Computed values

According to r²SCAN+rVV10, Hg2CdTe3 (space group Cc) has a volume per atom of 34.7 Å³ per atom.

According to DFT (r2SCAN), RuTiCa₂O₆ (space group P2₁/c) has a ΔHf of -2.76 eV atom⁻¹.